Simulation summary

At the MACE-MPA-0 (machine-learned potential) level, substitutional Ge on the Ga site (site 2 of 2) in triclinic Al3As7Ga4 in P1 (on 1 of 8 sublattice sites) shows a substitution energy of 0.93 eV.